When dilute-limit Cu incorporation in W5Re (space group Cmmm) is calculated with r²SCAN, the dilute heat of solution of Cu is 0.77 eV, the ΔH_sol(Cu) at saturation is 0.77 eV, the volume change per Cu solute atom is -3.1 Å^3 and the ΔH_sol(saturation) − ΔH_sol(elemental reference) is 0.00 eV.
When the (001) surface of Ag2SiS3 (space group P21/c) is calculated with r²SCAN (remark: on (001), next to Ag and S), the DFT-r2SCAN reaction barrier for H2 dissociation starting from the free molecule and clean surface is 1.252 eV, the r²SCAN co-adsorption energy of adjacent H2 fragments is 0.69 eV and the transition-state (TS) energy for H2 splitting at the r2SCAN level is 1.25 eV.
When Au2Bi3 (space group P63/mmc) is calculated with r²SCAN, the total magnetic moment per atom is 0.00 Bohr magnetons per atom.
When CoAl7Si8O28 (space group P1) is calculated with r²SCAN (remark: the magnetic order is undecided), the total magnetic moment per atom is 0.09 Bohr magnetons per atom.
We ran r²SCAN on PtIn6Ge2O9 (space group Fm-3m) and found that its B_0 is 140 GPa.
When Pt2Sc2O7 (space group Fd-3m) is calculated with HSE, the formation enthalpy is -2.02 eV atom⁻¹.
We ran r²SCAN on YCu5Si3 (space group Cmcm) and found that its crystal density is 6.22 g/cm^3, its energy above the lowest-energy combination of other phases is 95 meV/atom, its atomisation energy per atom is 4.47 eV atom⁻¹ and its total DOS at the Fermi energy is 0.37 per eV per atom.
When ZrMoGe (space group Pnma) is calculated with r²SCAN+rVV10, the total magnetic moment per atom is 0.00 Bohr magnetons per atom.
We ran r²SCAN on Sr2F5 (space group Ibam) and found that its shear elastic modulus is 39 GPa and its Young's modulus is 99 GPa.
We ran HSE06+D3 on (NSF3)15(NTeF3) (space group Cm) and found that its calculated electronic band gap E_g with SOC included is 3.82 eV, its crystal density is 2.28 g/cm^3 and its energy above the lowest-energy combination of other phases is 515 meV/atom.
We ran r²SCAN on Co4Al (space group I4/m) and found that its B_0 is 183 GPa.
When Zr8ON2 (space group C2/m) is calculated with r²SCAN, the average volume per atom is 17.5 Å³ per atom.
We ran r²SCAN on Fe5Ni3 (space group P4/mmm) and found that its average volume per atom is 11.4 Å³ per atom.
We ran LDA on Sc3HfSi8 (space group Pmm2) and found that its shear elastic modulus is 93 GPa and its Young's modulus is 219 GPa.
When the (100) surface of YHf3Ir2 (space group Fd-3m) is calculated with r²SCAN, the surface energy γ is 1.72 J/m^2.
We ran DD-RSH-CAM with spin-orbit coupling on BeGeAs2 (space group I-42d) and found that its calculated E_gap is 1.17 eV.
We ran r²SCAN on the point defect B(i) in Ti4C3N (space group Pm-3m) and found that its B binding energy (one added atom) is -2.69 eV, its volume change on inserting one B atom is 8.0 Å^3 and its change in total magnetization of the cell upon insertion of one B atom is 0.00 μB.
When the (001) facet of D0a Cu3Al is calculated with the study of adsorption in BEEF-vdW (on RPBE's structures), the σ_BEEF-vdW(ΔE_ads(S)) is 0.19 eV.
We ran r²SCAN on the (211) facet of aluminate sodalite Ca4Al6O12S and found that its surface energy γ is 1.43 J/m^2.
When Ga7Al24RuN32 (space group Cm) is calculated with r²SCAN, the B_0 is 206 GPa.
We ran r²SCAN+rVV10 on rock-salt PbTe (space group Fm-3m) and found that its Wulff shape elongation is 1, its degree of flatness of the equilibrium particle shape is 1, its average surface energy γ_avg of the Wulff particle is 0.39 J/m^2, its energy of formation of a 5 nm nanocrystal is -0.383 eV atom⁻¹ and its equilibrium morphology sphericity is 0.93.
We ran r²SCAN-L on Ca6Pd5 (space group Immm) and found that its formation enthalpy is -0.62 eV atom⁻¹.
When BiNiO4 (space group I41md) is calculated with r²SCAN, the maximum magnetic moment on an individual atom is 0.96 μB, the magnetization is 0.17 T, the magnitude of the spin polarization at the Fermi level is 79 % and the FM stabilisation energy against the most favourable competing order is 25 meV per magnetic atom.
When the (101) facet of Ti3BeP2 (space group Pnma) is calculated with r²SCAN+rVV10, the work function φ is 3.65 eV.